Si₂H₆* decomposition to 2 SiH₃* on the acetylacetonate-covered Ir(111) surface (3.1 ligands/nm²), 1.61 nm² cell, acac: acetylacetonate | RPBE//rev-vdW-DF2 (remark: it may split as it lands; the layer has a lower arrangement that the search missed; the layer rearranges into a higher form than its reference, and a lower one may exist; the search may have missed a lower arrangement of the layer; the path may rise further; only an estimate, as no saddle converged; the reactant is unbound in this method, so this means little) | reaction barrier measured from the adsorbed reactant: 1.56 eV
detachment of acac from SiH in SiHOC(CH₃)(CHC(CH₃)(O))* on Rh(100), with both fragments remaining adsorbed, acac: acetylacetonate | optB88-vdW//rev-vdW-DF2 (remark: the same calculation in rev-vdW-DF2 missed its lab check; the barrier may be too low, as DFT didn't follow the whole path) | reaction barrier measured from the adsorbed reactant: 0.31 eV